First-principles data

rev-vdW-DF2//r²SCAN+rVV10 predicts that the reaction HCl(g) → Cl(surface) + 1/2 H2(g) on initially bare Si(100), with buckled dimers (p(2×2)), after adsorbing 3.4 Cl per nm² (1.18 nm² cell) (remark: r2SCAN+rVV10 missed its lab check on metals) has a mean energy of reaction for building up this coverage from zero of -1.73 eV.